[PBEsol on r2SCAN geometries] Ti2CN [I4_1/amd], vacancy-assisted Li migration, alloy with ordered site occupancy, diffusing atom at a Ti lattice site, forming a pair with a missing Ti atom (remark: not checked against measurements; activation energies built on it missed their lab check): Em (3D) = 3.89 eV, highest saddle-point energy for solute jumps, relative to the most stable solute–vacancy pair = 1.84 eV
[RPBE] diffusion of the pair of substitutional B and a vacancy on Si sites along the coincidence interface of Si-terminated NiSi2(111) with Ti-terminated TiN(111), matched at 7:12 surface cells, rotated by 10.9°, TiN strained by -2.8% and -2.8% (remark: the same calculation in r2SCAN missed its lab check; an idealized interface; a path might leave an antisite behind): activation energy for migration along [-101] = 1.55 eV, activation energy for migration along [1-21] = 1.55 eV, minimum migration barrier over directions, relative to the bulk value = 0.22 eV, migration barrier in the easiest direction minus the bulk's, plus the segregation energy = -0.64 eV
[optB86b-vdW on r2SCAN geometries] TaB2 [P6/mmm], migration of the Mo interstitial (remark: not checked against measurements): migration energy in the (001) plane = 2.63 eV, upper bound on the barrier to 3D long-range migration, Em = 2.94 eV, dissolution energy of Mo at the rate-limiting saddle point (reference: bulk molybdenum) = 11.83 eV, relative energy of the true interstitial configuration, referenced to the most stable configuration with the atom on a host site = 1.71 eV, migration barrier for purely interstitial diffusion, without occupying a host lattice site = 1.10 eV
[hybrid DFT (HSE06)] cubic Sc2O3 [Ia-3], migration of the In interstitial, path: the lowest for long-range travel, charge +1 (remark: not checked against measurements): migration barrier Em = 1.36 eV
[PBEsol on r2SCAN geometries] RhSi [Pnma], vacancy-assisted Cd migration, replacing silicon, paired with a silicon vacancy, b the shortest and c the longest axis (remark: not checked against measurements; activation energies built on it missed their lab check): Em along [010] = 1.13 eV, upper bound on the barrier to 3D long-range migration, Em = 2.39 eV, highest saddle-point energy for solute jumps, relative to the most stable solute–vacancy pair = 0.48 eV
[DFT (r2SCAN)] diffusion of the interstitial Cu along the Σ3 (111)[1-10] symmetric tilt grain boundary in rock-salt TiN (remark: not checked against measurements): activation energy for migration along [1-10] = 0.71 eV, activation energy for migration along [11-2] = 0.71 eV, minimum migration barrier over directions, relative to the bulk value = -0.50 eV, migration barrier in the easiest direction minus the bulk's, plus the segregation energy = -0.65 eV
[RPBE] Nb, diffusion of Nb-site In via Nb vacancies, path: the lowest for long-range travel: migration barrier Em = 0.66 eV
[DFT (PBEsol)] rutile GeO2 [P42/mnm], S migration by the vacancy mechanism, path: the lowest for long-range travel, on O's site, paired with a vacancy of O, charge 0 (remark: not checked against measurements): migration barrier Em = 2.71 eV
[PBEsol on r2SCAN geometries] AuAl2 [Fm-3m], Ni migration by the vacancy mechanism, on Al's site, paired with a vacancy of Al (remark: not checked against measurements; an upper bound; activation energies built on it missed their lab check): Em (3D) = 0.95 eV, highest saddle-point energy for solute jumps, relative to the most stable solute–vacancy pair = 0.95 eV
[DFT (r2SCAN)] diffusion of the pair of substitutional S and a vacancy on Si sites along the Σ11 (113)[1-10] symmetric tilt grain boundary in fluorite CoSi2 (remark: not checked against measurements; a lower path may exist): activation energy for migration along [1-10] = 1.78 eV, activation energy for migration along [33-2] = 2.51 eV, minimum migration barrier over directions, relative to the bulk value = -0.31 eV, migration barrier in the easiest direction minus the bulk's, plus the segregation energy = -1.83 eV
[RPBE on r2SCAN geometries] TiSi [Pnma], migration of the Cu interstitial, b < c < a (remark: not checked against measurements): Em along [010] = 2.01 eV, Em (3D) = 2.35 eV, dissolution energy of Cu at the rate-limiting saddle point (reference: bulk copper) = 4.58 eV
[PBEsol on r2SCAN geometries] MoSi2 [I4/mmm], vacancy-assisted K migration, Si-site substitutional–vacancy pair, vacancy also on the Si site (remark: not checked against measurements; activation energies built on it missed their lab check): migration energy in the (001) plane = 1.46 eV, upper bound on the barrier to 3D long-range migration, Em = 2.32 eV, highest saddle-point energy for solute jumps, relative to the most stable solute–vacancy pair = 0.24 eV
[optB86b-vdW on r2SCAN geometries] MoP [P-6m2], W migration by the interstitial mechanism (remark: not checked against measurements; a lower path may be missing): migration energy in the (001) plane = 0.63 eV, upper bound on the barrier to 3D long-range migration, Em = 0.71 eV, dissolution energy of W at the rate-limiting saddle point (reference: bulk tungsten) = 8.53 eV, migration barrier for purely interstitial diffusion, without occupying a host lattice site = 0.41 eV
[RPBE] diffusion of the interstitial C along the coincidence interface of Al3Sc(111) with N-terminated wurtzite AlN(000-1), matched at 4:13 surface cells, rotated by 13.9°, AlN strained by 3.2% and 3.2% (remark: the same calculation in r2SCAN missed its lab check; an idealized interface): activation energy for migration along [10-1] = 1.37 eV, activation energy for migration along [-12-1] = 1.37 eV, minimum migration barrier over directions, relative to the bulk value = -0.38 eV, migration barrier in the easiest direction minus the bulk's, plus the segregation energy = -1.47 eV
[optB86b-vdW on r2SCAN geometries] ZrN [Fm-3m], vacancy-assisted Rh migration, Zr-site substitutional–vacancy pair, vacancy also on the Zr site (remark: not checked against measurements; activation energies built on it missed their lab check): Em (3D) = 2.57 eV, highest saddle-point energy for solute jumps, relative to the most stable solute–vacancy pair = 2.57 eV
[PBEsol on r2SCAN geometries] WN [Pm-3m], migration of the Bi interstitial (remark: not checked against measurements; a lower path may be missing): Em (3D) = 4.33 eV, dissolution energy of Bi at the rate-limiting saddle point (reference: bulk bismuth) = 10.92 eV, migration barrier for purely interstitial diffusion, without occupying a host lattice site = 4.49 eV